formula & symmetry & method & computed lowest direct bandgap [eV] \\
\hline
Pb2CdZnO2S2 & P3m1 & HSEsol & 2.753 \\
carbon disulfide & Cmce, #64 & evGW@r2SCAN & 6.955 \\